Calculated properties

HSE06 (partly with r²SCAN force constants) + T-matrix and Boltzmann transport gives Pt on C's site in C (Fd-3m) (charge +2, no free-carrier scattering, 1e20 defects/cm³) (remark: the same calculation in r2SCAN missed its lab check on dopants that give free carriers; from a small supercell, whose images affect the defect strongly) a lattice thermal conductivity at 300 K with defect scattering from the mass difference only of 520 W/mK and a lattice thermal conductivity κL at 300 K including only the force-constant perturbation of the defect of 1060 W/mK.
r²SCAN predicts that B_i in RuAl intermetallic (Pm-3m, No. 221) (B2H6/H2 atmosphere at 1 bar per gas, in the absence of compound formation) (remark: not checked against measurements) has a log10 of the boron solubility (atoms per host atom) at 100 °C of -5.6.